According to r2SCAN+rVV10, P15 Sr1 (P-1) has a maximum ρλ over the transport axes of 99.3 ×10⁻¹⁶ Ω m².
At the r2SCAN level, CrRh5Pt2 (I4/mmm) shows a maximum ρλ over the transport axes of 6.95 ×10⁻¹⁶ Ω m² and a current spin polarization of 38 %.
At the r2SCAN level, As1 S4 Th5 (Immm) shows a maximum ρλ over the transport axes of 13.4 ×10⁻¹⁶ Ω m².
According to r2SCAN, Au1 Cu1 Ta1 Ti1 (P4mm) has a maximum ρλ over the transport axes of 79.3 ×10⁻¹⁶ Ω m².
At the r2SCAN level, Ga3 Nb12 Pd1 (Pmmm) shows a maximum ρλ over the transport axes of 18.1 ×10⁻¹⁶ Ω m².
At the r2SCAN level, Pd2AgGa2 (P4/mbm) shows a maximum ρλ over the transport axes of 15.4 ×10⁻¹⁶ Ω m².
At the r2SCAN level, Ga1 Sn2 Zr6 (P-62m) shows a maximum ρλ over the transport axes of 41.0 ×10⁻¹⁶ Ω m².
According to r2SCAN, Cu1 In5 La6 (Cmmm) has a maximum ρλ over the transport axes of 33.5 ×10⁻¹⁶ Ω m².
According to r2SCAN, Au3 Ca2 Si4 Zn1 (P-4m2) has a maximum ρλ over the transport axes of 29.3 ×10⁻¹⁶ Ω m².
At the r2SCAN level, Au4 Ni1 Zn5 (P4/mmm) shows a maximum ρλ over the transport axes of 11.0 ×10⁻¹⁶ Ω m².
According to r2SCAN, Sc4GaC2Bi (P-6m2) has a maximum ρλ over the transport axes of 446 ×10⁻¹⁶ Ω m².
At the r2SCAN level, Ga3 In1 Sc5 (P6<sub>3</sub>/mcm) shows a maximum ρλ over the transport axes of 38.3 ×10⁻¹⁶ Ω m² and a current spin polarization of 0.0 %.
According to r2SCAN, Ga1 Mg1 Y1 (P6<sub>3</sub>/mmc) has a maximum ρλ over the transport axes of 45.1 ×10⁻¹⁶ Ω m².
At the r2SCAN level, Ga2 Ge2 K1 Li2 (R-3m) shows a maximum ρλ over the transport axes of 79.9 ×10⁻¹⁶ Ω m².
According to r2SCAN, C2 Ga1 Nb4 Sb1 (P-6m2) has a maximum ρλ over the transport axes of 34.4 ×10⁻¹⁶ Ω m².
At the r2SCAN+rVV10 level, Ca3LaTe4 (Cmmm) shows a maximum ρλ over the transport axes of 40.6 ×10⁻¹⁶ Ω m².
According to r2SCAN, C2 La6 N1 Se3 (C2/m) has a maximum ρλ over the transport axes of 42.6 ×10⁻¹⁶ Ω m².
At the r2SCAN level, Hg1 Ru2 Y3 (P4/mmm) shows a maximum ρλ over the transport axes of 12.7 ×10⁻¹⁶ Ω m².
According to r2SCAN, As2 Co2 Th1 (P4/nmm) has a maximum ρλ over the transport axes of 140 ×10⁻¹⁶ Ω m².
According to r2SCAN, C40 TaSi<sub>2</sub> has a maximum ρλ over the transport axes of 20.3 ×10⁻¹⁶ Ω m².
According to r2SCAN, Ge2 Pt1 Ru1 Y1 (I-4m2) has a maximum ρλ over the transport axes of 22.6 ×10⁻¹⁶ Ω m².
At the r2SCAN level, C14 Laves phase LuOs<sub>2</sub> shows a maximum ρλ over the transport axes of 16.5 ×10⁻¹⁶ Ω m².
At the r2SCAN level, Al5 Ir1 Pa1 (P4/mmm) shows a maximum ρλ over the transport axes of 36.7 ×10⁻¹⁶ Ω m².
According to r2SCAN, Al3 Au4 Ge1 La2 (P-4m2) has a maximum ρλ over the transport axes of 26.6 ×10⁻¹⁶ Ω m².